Calculated properties

With r2SCAN meta-GGA, we obtain for HgMo$_6$S$_8$ Chevrel phase a density of 6.11 g/cm3, a formation energy ΔE$_{cp}$ relative to the most competing phases of 37 meV atom⁻¹, an atomisation energy per atom of 4.60 eV/atom and a total DOS at the Fermi energy of 0.55 per eV per atom. With r2SCAN meta-GGA, we obtain for the (103) surface plane of Hf$_2$Au (space group I4/mmm) a surface formation energy of 1.8 J/m^2. With r2SCAN energies of spin-polarised determinants, we obtain for NV⁻ in diamond with cap Si and side Si at (+2, −2, −1.5)% strain an energy of the S = 0 state relative to the S = 1 state of 0.13 eV. Calculations on yttrium bromide (YBr$_3$) (space group R-3) with HSE06 hybrid DFT yield a computed E$_g$ (direct) of 5.30 eV. Calculations on ordered Ta$_{0.5}$Nb$_{0.5}$C (space group I4$_1$/amd) with r2SCAN meta-GGA yield a ΔE$_f$ of -0.7 eV/atom. With r2SCAN meta-GGA, we obtain for SmIrSi$_3$ (space group I4mm) a ΔE$_f$ of -0.9 eV/atom. With r2SCAN meta-GGA, we obtain for ordered Ge$_{0.75}$Si$_{0.25}$O$_2$ (space group C2/m) a ΔE$_f$ of -2.1 eV/atom. With r2SCAN meta-GGA, we obtain for Eu2TiO4 (space group I4/mmm) a net spin moment of 2.0 μB/atom. Calculations on threefold vacancy beside two La in HfO2 at Δμ(O) = −2 eV with r2SCAN (Freysoldt) (remark: Fermi level 2 eV below the conduction edge) yield a formation energy (E$_{form}$) of 3.59 eV. Calculations on Pd$_4$Pb$_5$ (space group R-3m) with r2SCAN meta-GGA yield a cell volume per atom of 24 Å³/atom. With r2SCAN meta-GGA, we obtain for CeGd$_2$O$_4$Cl (space group I-4m2) a computed band gap of 0.0 eV. Calculations on TmAgSe$_2$ (space group P2$_1$2$_1$2$_1$) with r2SCAN meta-GGA yield a density of 7.48 g/cm3 and a formation energy ΔE$_{cp}$ relative to the most competing phases of 2 meV atom⁻¹. As measured, it has a density of 7.35 g/cm³ (orthorhombic, AgErSe2 type, X-ray density).